First-principles data

Calculations on Y10BC [No. 12] with r2SCAN (remark: doubtful: the cell and its end members may not have kept one structure) yield a formation energy referenced to the R-3m phases of Y5C and Y5B of 0.556 meV/atom.